Relaxed structures from a DFT study of Mo(CO)6 adsorbed on Si-terminated tetragonal MoSi2(112) precovered with 4.8 I per nm²

They can include metastable forms and reference structures, such as a clean host or a free molecule. Learned potentials proposed many of the starting structures, and made any amorphous part.

A slab (C6I8Mo33O6Si80), relaxed in rev-vdW-DF2 with the first 64 atoms held:
133
Lattice="12.8556 0 0 -0.0108 12.8556 0 0 0 30" pbc="T T F"
Si 0.033 0.033 6
Si 6.461 0.033 6
Si 3.244 3.247 6
Si 9.672 3.247 6
Si 0.028 6.461 6
Si 6.456 6.461 6
Si 3.239 9.675 6
Si 9.667 9.675 6
Si 4.03 0.817 6.673
Si 10.458 0.817 6.673
Si 0.814 4.031 6.673
Si 7.242 4.031 6.673
Si 4.025 7.245 6.673
Si 10.453 7.245 6.673
Si 0.808 10.459 6.673
Si 7.236 10.459 6.673
Mo 1.63 1.631 7.321
Mo 8.058 1.631 7.321
Mo 4.841 4.845 7.321
Mo 11.269 4.845 7.321
Mo 1.624 8.059 7.321
Mo 8.052 8.059 7.321
Mo 4.836 11.273 7.321
Mo 11.263 11.273 7.321
Si 5.657 2.445 7.968
Si 12.085 2.445 7.968
Si 2.44 5.659 7.968
Si 8.868 5.659 7.968
Si 5.652 8.873 7.968
Si 12.079 8.873 7.968
Si 2.435 12.087 7.968
Si 8.863 12.087 7.968
Si 0.015 0.015 8.641
Si 6.443 0.015 8.641
Si 3.226 3.229 8.641
Si 9.654 3.229 8.641
Si 0.01 6.443 8.641
Si 6.438 6.443 8.641
Si 3.221 9.657 8.641
Si 9.649 9.657 8.641
Mo 4.042 0.829 9.289
Mo 10.47 0.829 9.289
Mo 0.826 4.043 9.289
Mo 7.253 4.043 9.289
Mo 4.037 7.257 9.289
Mo 10.465 7.257 9.289
Mo 0.82 10.471 9.289
Mo 7.248 10.471 9.289
Si 1.642 1.643 9.937
Si 8.069 1.643 9.937
Si 4.853 4.857 9.937
Si 11.281 4.857 9.937
Si 1.636 8.071 9.937
Si 8.064 8.071 9.937
Si 4.847 11.285 9.937
Si 11.275 11.285 9.937
Si 5.639 2.427 10.609
Si 12.066 2.427 10.609
Si 2.422 5.641 10.609
Si 8.85 5.641 10.609
Si 5.633 8.855 10.609
Si 12.061 8.855 10.609
Si 2.417 12.069 10.609
Si 8.845 12.069 10.609
Mo 0.015 0.016 11.248
Mo 6.443 0.017 11.248
Mo 9.655 3.228 11.244
Mo 0.011 6.443 11.248
Mo 3.22 9.658 11.244
Mo 9.648 9.656 11.248
Mo 3.227 3.23 11.256
Mo 6.435 6.44 11.257
Si 4.026 0.813 11.862
Si 10.451 0.809 11.86
Si 0.81 4.027 11.862
Si 7.234 4.025 11.867
Si 4.018 7.238 11.867
Si 10.446 7.238 11.863
Si 0.801 10.452 11.86
Si 7.229 10.452 11.863
Si 1.63 1.632 12.765
Si 8.064 1.635 12.761
Si 4.838 4.842 12.772
Si 11.276 4.851 12.765
Si 1.628 8.065 12.76
Si 8.054 8.061 12.77
Si 4.841 11.28 12.766
Si 11.267 11.276 12.762
Mo 5.631 2.412 13.144
Mo 12.055 2.414 13.127
Mo 2.408 5.633 13.144
Mo 8.842 5.626 13.132
Mo 5.619 8.846 13.132
Mo 12.049 8.844 13.131
Mo 2.404 12.057 13.127
Mo 8.834 12.056 13.131
Si 0.041 0.042 13.841
Si 6.478 0.036 13.844
Si 9.69 3.251 13.835
Si 0.03 6.479 13.844
Si 3.242 9.693 13.835
Si 9.675 9.684 13.841
Si 3.246 3.249 13.856
Si 6.461 6.467 13.854
Si 4.01 0.739 14.451
Si 10.418 0.759 14.462
Si 7.246 3.944 14.471
Si 0.733 4.013 14.451
Si 10.399 7.205 14.468
Si 3.937 7.25 14.471
Si 0.749 10.42 14.462
Si 7.193 10.408 14.468
O 4.003 4.008 16.775
I 3.968 0.417 16.924
I 10.393 0.657 16.946
I 0.411 3.97 16.924
I 0.647 10.395 16.946
I 7.539 3.88 16.955
I 10.36 7.229 16.956
I 3.872 7.545 16.955
I 7.218 10.369 16.956
C 3.982 3.988 17.926
O 1.703 1.707 20.001
O 6.236 1.71 20.028
C 2.514 2.522 19.986
C 5.425 2.524 19.998
Mo 3.968 3.981 19.978
C 2.508 5.434 19.988
C 5.424 5.439 19.977
O 1.693 6.244 20.012
O 6.237 6.252 19.985
C 3.972 3.994 22.038
O 3.977 4.005 23.188

A slab (C6I8Mo33O6Si80), relaxed in rev-vdW-DF2 with the first 64 atoms held:
133
Lattice="12.8556 0 0 -0.0108 12.8556 0 0 0 30" pbc="T T F"
Si 0.033 0.033 6
Si 6.461 0.033 6
Si 3.244 3.247 6
Si 9.672 3.247 6
Si 0.028 6.461 6
Si 6.456 6.461 6
Si 3.239 9.675 6
Si 9.667 9.675 6
Si 4.03 0.817 6.673
Si 10.458 0.817 6.673
Si 0.814 4.031 6.673
Si 7.242 4.031 6.673
Si 4.025 7.245 6.673
Si 10.453 7.245 6.673
Si 0.808 10.459 6.673
Si 7.236 10.459 6.673
Mo 1.63 1.631 7.321
Mo 8.058 1.631 7.321
Mo 4.841 4.845 7.321
Mo 11.269 4.845 7.321
Mo 1.624 8.059 7.321
Mo 8.052 8.059 7.321
Mo 4.836 11.273 7.321
Mo 11.263 11.273 7.321
Si 5.657 2.445 7.968
Si 12.085 2.445 7.968
Si 2.44 5.659 7.968
Si 8.868 5.659 7.968
Si 5.652 8.873 7.968
Si 12.079 8.873 7.968
Si 2.435 12.087 7.968
Si 8.863 12.087 7.968
Si 0.015 0.015 8.641
Si 6.443 0.015 8.641
Si 3.226 3.229 8.641
Si 9.654 3.229 8.641
Si 0.01 6.443 8.641
Si 6.438 6.443 8.641
Si 3.221 9.657 8.641
Si 9.649 9.657 8.641
Mo 4.042 0.829 9.289
Mo 10.47 0.829 9.289
Mo 0.826 4.043 9.289
Mo 7.253 4.043 9.289
Mo 4.037 7.257 9.289
Mo 10.465 7.257 9.289
Mo 0.82 10.471 9.289
Mo 7.248 10.471 9.289
Si 1.642 1.643 9.937
Si 8.069 1.643 9.937
Si 4.853 4.857 9.937
Si 11.281 4.857 9.937
Si 1.636 8.071 9.937
Si 8.064 8.071 9.937
Si 4.847 11.285 9.937
Si 11.275 11.285 9.937
Si 5.639 2.427 10.609
Si 12.066 2.427 10.609
Si 2.422 5.641 10.609
Si 8.85 5.641 10.609
Si 5.633 8.855 10.609
Si 12.061 8.855 10.609
Si 2.417 12.069 10.609
Si 8.845 12.069 10.609
Mo 0.015 0.014 11.246
Mo 6.449 0.011 11.247
Mo 3.227 3.228 11.246
Mo 9.653 9.654 11.247
Mo 9.648 3.25 11.268
Mo 0.002 6.444 11.259
Mo 6.461 6.438 11.261
Mo 3.224 9.652 11.254
Si 10.423 7.263 11.835
Si 4.021 0.804 11.856
Si 10.455 0.807 11.86
Si 0.807 4.027 11.863
Si 7.229 4.038 11.863
Si 4.015 7.234 11.864
Si 7.232 10.446 11.859
Si 0.815 10.457 11.859
Si 1.643 1.624 12.741
Si 8.062 1.613 12.735
Si 11.277 4.824 12.735
Si 4.851 4.83 12.767
Si 1.637 8.063 12.751
Si 8.06 8.068 12.788
Si 4.843 11.27 12.769
Si 11.275 11.281 12.756
Mo 5.622 2.39 13.115
Mo 12.058 2.408 13.131
Mo 2.422 5.615 13.135
Mo 5.622 8.843 13.132
Mo 12.067 8.866 13.133
Mo 2.407 12.057 13.128
Mo 8.837 12.055 13.131
Mo 8.823 5.623 13.278
Si 0.059 0.032 13.841
Si 6.491 0.011 13.847
Si 3.301 3.216 13.843
Si 6.429 6.454 13.833
Si 9.694 9.683 13.845
Si 9.713 3.187 13.856
Si 0.146 6.397 13.854
Si 3.258 9.668 13.853
Si 10.745 7.069 14.252
Si 7.307 3.696 14.447
Si 4.076 0.656 14.459
Si 10.477 0.68 14.47
Si 0.946 3.76 14.456
Si 4.042 7.111 14.477
Si 0.793 10.41 14.466
Si 7.262 10.352 14.452
I 9.386 6.238 16.191
O 0.23 7.095 16.843
I 4.088 0.527 16.948
I 0.949 3.531 16.945
I 7.014 3.594 16.933
I 7.263 10.236 16.944
I 10.389 0.699 16.961
I 4.051 7.097 16.981
I 0.756 10.597 16.962
C 12.831 6.991 17.961
O 10.595 4.218 19.385
O 9.808 8.709 19.481
C 11.235 5.153 19.578
C 10.724 8.034 19.65
Mo 12.37 6.834 19.95
C 1.186 5.664 20.241
C 0.648 8.507 20.346
O 2.126 5.024 20.407
O 1.281 9.437 20.579
C 11.902 6.684 21.953
O 11.639 6.601 23.069

A slab (C6I8Mo33O6Si80), relaxed in rev-vdW-DF2 with the first 64 atoms held:
133
Lattice="12.8556 0 0 -0.0108 12.8556 0 0 0 30" pbc="T T F"
Si 0.033 0.033 6
Si 6.461 0.033 6
Si 3.244 3.247 6
Si 9.672 3.247 6
Si 0.028 6.461 6
Si 6.456 6.461 6
Si 3.239 9.675 6
Si 9.667 9.675 6
Si 4.03 0.817 6.673
Si 10.458 0.817 6.673
Si 0.814 4.031 6.673
Si 7.242 4.031 6.673
Si 4.025 7.245 6.673
Si 10.453 7.245 6.673
Si 0.808 10.459 6.673
Si 7.236 10.459 6.673
Mo 1.63 1.631 7.321
Mo 8.058 1.631 7.321
Mo 4.841 4.845 7.321
Mo 11.269 4.845 7.321
Mo 1.624 8.059 7.321
Mo 8.052 8.059 7.321
Mo 4.836 11.273 7.321
Mo 11.263 11.273 7.321
Si 5.657 2.445 7.968
Si 12.085 2.445 7.968
Si 2.44 5.659 7.968
Si 8.868 5.659 7.968
Si 5.652 8.873 7.968
Si 12.079 8.873 7.968
Si 2.435 12.087 7.968
Si 8.863 12.087 7.968
Si 0.015 0.015 8.641
Si 6.443 0.015 8.641
Si 3.226 3.229 8.641
Si 9.654 3.229 8.641
Si 0.01 6.443 8.641
Si 6.438 6.443 8.641
Si 3.221 9.657 8.641
Si 9.649 9.657 8.641
Mo 4.042 0.829 9.289
Mo 10.47 0.829 9.289
Mo 0.826 4.043 9.289
Mo 7.253 4.043 9.289
Mo 4.037 7.257 9.289
Mo 10.465 7.257 9.289
Mo 0.82 10.471 9.289
Mo 7.248 10.471 9.289
Si 1.642 1.643 9.937
Si 8.069 1.643 9.937
Si 4.853 4.857 9.937
Si 11.281 4.857 9.937
Si 1.636 8.071 9.937
Si 8.064 8.071 9.937
Si 4.847 11.285 9.937
Si 11.275 11.285 9.937
Si 5.639 2.427 10.609
Si 12.066 2.427 10.609
Si 2.422 5.641 10.609
Si 8.85 5.641 10.609
Si 5.633 8.855 10.609
Si 12.061 8.855 10.609
Si 2.417 12.069 10.609
Si 8.845 12.069 10.609
Mo 0.033 0.011 11.249
Mo 6.445 0.023 11.236
Mo 3.232 3.237 11.249
Mo 0.022 6.436 11.244
Mo 6.437 6.442 11.249
Mo 9.649 9.659 11.243
Mo 9.656 3.219 11.255
Mo 3.222 9.677 11.275
Si 4.024 7.227 11.844
Si 10.445 0.807 11.873
Si 3.989 0.873 11.852
Si 0.804 4.023 11.854
Si 7.253 4.028 11.874
Si 10.449 7.232 11.857
Si 0.801 10.467 11.867
Si 7.231 10.49 11.887
Si 8.039 1.595 12.639
Si 4.859 4.828 12.732
Si 1.624 8.047 12.733
Si 8.073 8.056 12.741
Si 4.878 11.167 12.655
Si 11.256 11.261 12.741
Si 1.642 1.645 12.758
Si 11.282 4.834 12.789
Mo 12.063 2.408 13.125
Mo 8.855 5.636 13.12
Mo 12.052 8.825 13.114
Mo 5.664 2.431 13.164
Mo 2.406 5.62 13.157
Mo 5.63 8.81 13.158
Mo 2.359 12.045 13.242
Mo 8.831 12.043 13.164
Si 0.012 0.019 13.804
Si 9.697 3.223 13.84
Si 0.058 6.434 13.837
Si 6.517 6.424 13.844
Si 9.749 9.632 13.838
Si 3.334 3.223 13.878
Si 3.251 9.635 13.872
Si 4.646 0.262 14.056
Si 4.045 7.127 14.291
Si 0.948 3.799 14.436
Si 6.948 0.292 14.48
Si 10.523 0.629 14.493
Si 7.308 3.967 14.491
Si 10.544 7.056 14.472
Si 7.433 10.13 14.466
Si 0.815 10.219 14.454
I 2.967 0.021 15.973
O 1.062 7.06 16.705
O 4.277 4.485 16.762
I 0.736 3.553 16.918
I 7.654 4.385 16.949
I 7.729 9.737 16.922
I 0.425 10.392 16.927
I 6.783 0.664 16.963
I 10.697 0.665 16.98
I 10.611 7.01 16.963
O 4.28 9.599 17.063
C 4.108 5.417 17.413
C 1.893 7.003 17.498
C 4.106 8.598 17.604
Mo 3.549 6.94 18.681
C 5.407 6.901 19.595
C 2.786 5.456 19.89
O 6.462 6.887 20.049
C 2.759 8.27 20.039
O 2.33 4.655 20.577
O 2.278 8.988 20.797

A slab (C6I8Mo33O6Si80), relaxed in rev-vdW-DF2 with the first 64 atoms held:
133
Lattice="12.8556 0 0 -0.0108 12.8556 0 0 0 30" pbc="T T F"
Si 0.033 0.033 6
Si 6.461 0.033 6
Si 3.244 3.247 6
Si 9.672 3.247 6
Si 0.028 6.461 6
Si 6.456 6.461 6
Si 3.239 9.675 6
Si 9.667 9.675 6
Si 4.03 0.817 6.673
Si 10.458 0.817 6.673
Si 0.814 4.031 6.673
Si 7.242 4.031 6.673
Si 4.025 7.245 6.673
Si 10.453 7.245 6.673
Si 0.808 10.459 6.673
Si 7.236 10.459 6.673
Mo 1.63 1.631 7.321
Mo 8.058 1.631 7.321
Mo 4.841 4.845 7.321
Mo 11.269 4.845 7.321
Mo 1.624 8.059 7.321
Mo 8.052 8.059 7.321
Mo 4.836 11.273 7.321
Mo 11.263 11.273 7.321
Si 5.657 2.445 7.968
Si 12.085 2.445 7.968
Si 2.44 5.659 7.968
Si 8.868 5.659 7.968
Si 5.652 8.873 7.968
Si 12.079 8.873 7.968
Si 2.435 12.087 7.968
Si 8.863 12.087 7.968
Si 0.015 0.015 8.641
Si 6.443 0.015 8.641
Si 3.226 3.229 8.641
Si 9.654 3.229 8.641
Si 0.01 6.443 8.641
Si 6.438 6.443 8.641
Si 3.221 9.657 8.641
Si 9.649 9.657 8.641
Mo 4.042 0.829 9.289
Mo 10.47 0.829 9.289
Mo 0.826 4.043 9.289
Mo 7.253 4.043 9.289
Mo 4.037 7.257 9.289
Mo 10.465 7.257 9.289
Mo 0.82 10.471 9.289
Mo 7.248 10.471 9.289
Si 1.642 1.643 9.937
Si 8.069 1.643 9.937
Si 4.853 4.857 9.937
Si 11.281 4.857 9.937
Si 1.636 8.071 9.937
Si 8.064 8.071 9.937
Si 4.847 11.285 9.937
Si 11.275 11.285 9.937
Si 5.639 2.427 10.609
Si 12.066 2.427 10.609
Si 2.422 5.641 10.609
Si 8.85 5.641 10.609
Si 5.633 8.855 10.609
Si 12.061 8.855 10.609
Si 2.417 12.069 10.609
Si 8.845 12.069 10.609
Mo 0.017 0.013 11.246
Mo 6.449 0.013 11.248
Mo 3.225 9.654 11.245
Mo 9.652 9.653 11.246
Mo 3.224 3.229 11.258
Mo 9.649 3.248 11.262
Mo 0.002 6.445 11.256
Mo 6.46 6.435 11.267
Si 10.423 7.256 11.831
Si 4.024 0.805 11.855
Si 10.455 0.807 11.86
Si 0.807 4.029 11.863
Si 7.227 4.039 11.87
Si 4.018 7.234 11.865
Si 7.234 10.447 11.859
Si 0.812 10.458 11.852
Si 1.638 1.619 12.736
Si 8.065 1.611 12.728
Si 11.282 4.833 12.744
Si 1.64 8.069 12.74
Si 4.844 4.823 12.786
Si 8.059 8.065 12.788
Si 4.846 11.276 12.765
Si 11.277 11.279 12.757
Mo 5.621 2.387 13.126
Mo 12.063 2.406 13.129
Mo 2.415 5.627 13.143
Mo 5.621 8.848 13.129
Mo 12.066 8.863 13.123
Mo 2.408 12.053 13.125
Mo 8.839 12.054 13.13
Mo 8.824 5.619 13.285
Si 0.072 0.021 13.842
Si 6.494 0.01 13.848
Si 9.736 3.179 13.845
Si 0.127 6.422 13.85
Si 6.426 6.458 13.844
Si 3.264 9.668 13.838
Si 9.689 9.682 13.842
Si 3.275 3.214 13.86
Si 10.706 7.107 14.258
Si 4.07 0.655 14.446
Si 0.875 3.854 14.45
Si 10.527 0.624 14.472
Si 7.376 3.605 14.458
Si 4.021 7.158 14.479
Si 0.837 10.347 14.453
Si 7.25 10.367 14.456
I 9.391 6.25 16.206
O 3.977 3.932 16.804
I 4.005 0.315 16.922
I 7.421 3.259 16.947
I 0.427 3.989 16.915
I 0.712 10.218 16.939
I 10.589 0.531 16.96
I 4.02 7.461 16.966
I 7.31 10.29 16.951
C 3.954 3.891 17.954
O 1.588 1.677 19.986
C 2.424 2.467 19.991
Mo 3.935 3.87 20.006
C 5.463 5.248 19.994
C 2.538 5.385 20.006
O 6.326 6.009 19.979
O 1.755 6.227 20.027
O 6.096 1.501 20.112
C 5.321 2.349 20.057
C 3.918 3.893 22.066
O 3.91 3.912 23.216

A slab (C6I8Mo33O6Si80), relaxed in rev-vdW-DF2 with the first 64 atoms held:
133
Lattice="12.8556 0 0 -0.0108 12.8556 0 0 0 30" pbc="T T F"
Si 0.033 0.033 6
Si 6.461 0.033 6
Si 3.244 3.247 6
Si 9.672 3.247 6
Si 0.028 6.461 6
Si 6.456 6.461 6
Si 3.239 9.675 6
Si 9.667 9.675 6
Si 4.03 0.817 6.673
Si 10.458 0.817 6.673
Si 0.814 4.031 6.673
Si 7.242 4.031 6.673
Si 4.025 7.245 6.673
Si 10.453 7.245 6.673
Si 0.808 10.459 6.673
Si 7.236 10.459 6.673
Mo 1.63 1.631 7.321
Mo 8.058 1.631 7.321
Mo 4.841 4.845 7.321
Mo 11.269 4.845 7.321
Mo 1.624 8.059 7.321
Mo 8.052 8.059 7.321
Mo 4.836 11.273 7.321
Mo 11.263 11.273 7.321
Si 5.657 2.445 7.968
Si 12.085 2.445 7.968
Si 2.44 5.659 7.968
Si 8.868 5.659 7.968
Si 5.652 8.873 7.968
Si 12.079 8.873 7.968
Si 2.435 12.087 7.968
Si 8.863 12.087 7.968
Si 0.015 0.015 8.641
Si 6.443 0.015 8.641
Si 3.226 3.229 8.641
Si 9.654 3.229 8.641
Si 0.01 6.443 8.641
Si 6.438 6.443 8.641
Si 3.221 9.657 8.641
Si 9.649 9.657 8.641
Mo 4.042 0.829 9.289
Mo 10.47 0.829 9.289
Mo 0.826 4.043 9.289
Mo 7.253 4.043 9.289
Mo 4.037 7.257 9.289
Mo 10.465 7.257 9.289
Mo 0.82 10.471 9.289
Mo 7.248 10.471 9.289
Si 1.642 1.643 9.937
Si 8.069 1.643 9.937
Si 4.853 4.857 9.937
Si 11.281 4.857 9.937
Si 1.636 8.071 9.937
Si 8.064 8.071 9.937
Si 4.847 11.285 9.937
Si 11.275 11.285 9.937
Si 5.639 2.427 10.609
Si 12.066 2.427 10.609
Si 2.422 5.641 10.609
Si 8.85 5.641 10.609
Si 5.633 8.855 10.609
Si 12.061 8.855 10.609
Si 2.417 12.069 10.609
Si 8.845 12.069 10.609
Mo 0.02 0.012 11.246
Mo 6.444 0.014 11.248
Mo 9.657 3.226 11.243
Mo 3.223 9.655 11.243
Mo 9.654 9.652 11.249
Mo 3.221 3.25 11.277
Mo 0.033 6.439 11.253
Mo 6.425 6.44 11.273
Si 3.985 7.269 11.838
Si 4.032 0.81 11.861
Si 10.452 0.801 11.855
Si 0.803 4.038 11.865
Si 7.238 4.023 11.875
Si 10.444 7.234 11.863
Si 0.803 10.448 11.856
Si 7.24 10.458 11.856
Si 1.638 1.613 12.738
Si 8.075 1.62 12.736
Si 4.85 4.811 12.734
Si 8.067 8.068 12.74
Si 11.279 4.824 12.76
Si 1.628 8.073 12.755
Si 4.851 11.284 12.766
Si 11.274 11.27 12.766
Mo 5.638 2.401 13.149
Mo 12.053 2.39 13.115
Mo 8.856 5.614 13.131
Mo 12.053 8.841 13.131
Mo 5.635 8.861 13.127
Mo 2.408 12.059 13.12
Mo 8.839 12.05 13.13
Mo 2.384 5.634 13.277
Si 0.067 0.012 13.845
Si 6.509 0.015 13.848
Si 9.733 3.214 13.839
Si -0.004 6.452 13.813
Si 3.276 9.688 13.843
Si 9.7 9.657 13.848
Si 3.294 3.184 13.88
Si 6.606 6.404 13.877
Si 4.35 7.014 14.241
Si 0.905 3.683 14.446
Si 0.846 10.354 14.447
Si 4.102 0.614 14.457
Si 10.505 0.652 14.455
Si 7.396 3.743 14.484
Si 10.487 7.088 14.48
Si 7.284 10.326 14.456
I 2.748 6.544 16.132
I 4.076 0.213 16.927
I 10.451 0.484 16.94
I 0.515 3.608 16.921
O 4.23 3.673 16.909
I 7.26 10.145 16.946
I 0.742 10.281 16.939
I 7.712 3.77 16.974
I 10.535 7.111 16.974
C 4.185 3.729 18.058
O 1.852 6.107 19.884
C 2.664 5.295 19.968
C 5.56 5.332 20.025
O 6.352 6.164 19.977
C 2.678 2.389 20.146
Mo 4.125 3.856 20.098
O 1.869 1.574 20.171
C 5.595 2.411 20.202
O 6.412 1.605 20.256
C 4.086 3.983 22.157
O 4.067 4.054 23.304

A slab (C6I8Mo33O6Si80), relaxed in rev-vdW-DF2 with the first 64 atoms held:
133
Lattice="12.8556 0 0 -0.0108 12.8556 0 0 0 30" pbc="T T F"
Si 0.033 0.033 6
Si 6.461 0.033 6
Si 3.244 3.247 6
Si 9.672 3.247 6
Si 0.028 6.461 6
Si 6.456 6.461 6
Si 3.239 9.675 6
Si 9.667 9.675 6
Si 4.03 0.817 6.673
Si 10.458 0.817 6.673
Si 0.814 4.031 6.673
Si 7.242 4.031 6.673
Si 4.025 7.245 6.673
Si 10.453 7.245 6.673
Si 0.808 10.459 6.673
Si 7.236 10.459 6.673
Mo 1.63 1.631 7.321
Mo 8.058 1.631 7.321
Mo 4.841 4.845 7.321
Mo 11.269 4.845 7.321
Mo 1.624 8.059 7.321
Mo 8.052 8.059 7.321
Mo 4.836 11.273 7.321
Mo 11.263 11.273 7.321
Si 5.657 2.445 7.968
Si 12.085 2.445 7.968
Si 2.44 5.659 7.968
Si 8.868 5.659 7.968
Si 5.652 8.873 7.968
Si 12.079 8.873 7.968
Si 2.435 12.087 7.968
Si 8.863 12.087 7.968
Si 0.015 0.015 8.641
Si 6.443 0.015 8.641
Si 3.226 3.229 8.641
Si 9.654 3.229 8.641
Si 0.01 6.443 8.641
Si 6.438 6.443 8.641
Si 3.221 9.657 8.641
Si 9.649 9.657 8.641
Mo 4.042 0.829 9.289
Mo 10.47 0.829 9.289
Mo 0.826 4.043 9.289
Mo 7.253 4.043 9.289
Mo 4.037 7.257 9.289
Mo 10.465 7.257 9.289
Mo 0.82 10.471 9.289
Mo 7.248 10.471 9.289
Si 1.642 1.643 9.937
Si 8.069 1.643 9.937
Si 4.853 4.857 9.937
Si 11.281 4.857 9.937
Si 1.636 8.071 9.937
Si 8.064 8.071 9.937
Si 4.847 11.285 9.937
Si 11.275 11.285 9.937
Si 5.639 2.427 10.609
Si 12.066 2.427 10.609
Si 2.422 5.641 10.609
Si 8.85 5.641 10.609
Si 5.633 8.855 10.609
Si 12.061 8.855 10.609
Si 2.417 12.069 10.609
Si 8.845 12.069 10.609
Mo 0.022 0.024 11.233
Mo 6.465 0.001 11.246
Mo 9.662 3.238 11.245
Mo 0.029 6.445 11.243
Mo 3.221 9.652 11.245
Mo 3.223 3.24 11.298
Mo 6.431 6.436 11.255
Mo 9.648 9.678 11.274
Si 10.405 0.861 11.849
Si 4.033 0.779 11.865
Si 0.853 4.049 11.89
Si 7.232 4.031 11.855
Si 4.028 7.217 11.881
Si 10.476 7.244 11.924
Si 0.806 10.493 11.906
Si 7.238 10.46 11.875
Si 1.568 1.589 12.644
Si 11.216 4.837 12.568
Si 1.628 8.051 12.556
Si 11.297 11.18 12.627
Si 4.829 11.238 12.701
Si 8.102 1.65 12.768
Si 4.818 4.822 12.794
Si 8.069 8.041 12.769
Mo 5.693 2.39 13.091
Mo 12.047 2.429 13.121
Mo 8.837 5.621 13.135
Mo 5.627 8.838 13.113
Mo 12.066 8.835 13.162
Mo 2.409 12.045 13.154
Mo 8.801 12.049 13.242
Mo 2.34 5.682 13.283
Si 6.478 0.01 13.79
Si 3.406 2.781 13.824
Si 6.461 6.444 13.841
Si 3.272 9.67 13.828
Si 9.748 3.265 13.879
Si 9.721 9.624 13.873
Si 11.076 0.262 14.067
Si 7.329 3.873 14.418
Si 0.301 4.22 14.388
Si 0.349 6.947 14.357
Si 0.518 0.331 14.474
Si 4.215 0.441 14.54
Si 3.983 7.321 14.495
Si 7.342 10.132 14.46
Si 0.937 10.217 14.511
Si 10.581 6.907 14.55
C 12.095 6.138 15.605
I 2.748 4.276 15.826
O 12.352 4.781 15.795
I 9.357 0.125 15.959
O 7.632 7.016 16.585
C 8.774 6.984 16.764
I 0.426 1.135 16.883
I 7.002 3.637 16.888
I 7 10.324 16.935
I 4.356 0.532 17.029
I 4.163 7.384 17.004
O 10.801 10.104 17.016
I 1.37 10.166 16.983
C 10.845 8.952 17.057
Mo 10.73 6.936 17.303
C 10.514 4.917 17.741
O 10.416 3.822 18.073
C 12.638 6.812 18.125
O 0.812 6.672 18.612
C 10.017 7.367 19.143
O 9.613 7.62 20.192
